1. KNiF2Cl2 [P4/mmm]: r²SCAN ΔE$_f$ -1.71 eV per atom